ZnO (wurtzite), Mg content 33.3% of cation sites, (0001) film, 0% epitaxial strain, one Zn$_{32}$Mg$_{16}$O$_{48}$ SQS supercell by LDA (remark: not checked against measurements) -> longitudinal acoustic velocity along c (open circuit) 6.89 km/s
wurtzite GaN with La on 33.3% of the cation sites, (0001) film at +2% biaxial strain, one quasi-random Ga32La16N48 cell by r2SCAN+rVV10 (remark: not checked against measurements) -> longitudinal acoustic velocity along c (open circuit) 5.52 km/s
Al$_{0.75}$Sc$_{0.25}$N (wurtzite), Y content 8.33% of cation sites, fully relaxed Al$_{32}$Sc$_{12}$Y$_4$N$_{48}$ supercell, one special quasi-random structure by HSE06 -> longitudinal acoustic velocity along c (open circuit) 8.70 km/s
Mg-Ti co-doped wurtzite AlN with 16.7% Mg and 16.7% Ti on the cation sites, (0001) film, +1% epitaxial strain, one Al$_{32}$Mg$_8$Ti$_8$N$_{48}$ SQS supercell by r2SCAN+rVV10 (remark: not checked against measurements) -> longitudinal acoustic velocity along c (open circuit) 9.11 km/s
wurtzite-type Al$_{0.67}$Sc$_{0.33}$N doped with zinc on 2.08% of the cation sites and oxygen on 2.08% of the anion sites, fully relaxed Al$_{31}$Sc$_{16}$ZnN$_{47}$O supercell, one special quasi-random structure by r²SCAN -> longitudinal acoustic velocity along c (open circuit) 8.68 km/s
Zn-Hf co-doped wurtzite Al$_{0.67}$Sc$_{0.33}$N with 4.17% Zn and 4.17% Hf on the cation sites, fully relaxed Al$_{28}$Sc$_{16}$Hf$_2$Zn$_2$N$_{48}$ supercell, one special quasi-random structure by HSE06 -> longitudinal acoustic velocity along c (open circuit) 8.04 km/s
wurtzite Al0.75Sc0.25N with Ca on 8.33% of the cation sites and Zr on 8.33% of the cation sites, stress-free, one quasi-random Al28Sc12Zr4Ca4N48 cell by LDA -> longitudinal acoustic velocity along c (open circuit) 7.99 km/s
AlN (wurtzite), In content 33.3% of cation sites, (0001) film, +3% epitaxial strain, one Al$_{32}$In$_{16}$N$_{48}$ SQS supercell by GGA-PBEsol (remark: not checked against measurements) -> longitudinal acoustic velocity along c (open circuit) 7.73 km/s
Zn-V co-doped wurtzite AlN with 8.33% Zn and 4.17% V on the cation sites, fully relaxed Al$_{42}$Zn$_4$V$_2$N$_{48}$ supercell, one special quasi-random structure by HSE06 -> longitudinal acoustic velocity along c (open circuit) 10.30 km/s
Mg-Si co-doped wurtzite AlN with 4.17% Mg and 4.17% Si on the cation sites, fully relaxed Al$_{44}$Mg$_2$Si$_2$N$_{48}$ supercell, one special quasi-random structure by LDA -> longitudinal acoustic velocity along c (open circuit) 10.91 km/s
wurtzite Al0.75Sc0.25N with Ga on 8.33% of the cation sites, stress-free, one quasi-random Al32Sc12Ga4N48 cell by r²SCAN -> longitudinal acoustic velocity along c (open circuit) 9.09 km/s
AlN (wurtzite), Sb content 4.17% of cation sites, fully relaxed Al$_{46}$Sb$_2$N$_{48}$ supercell, one special quasi-random structure by r²SCAN -> longitudinal acoustic velocity along c (open circuit) 10.35 km/s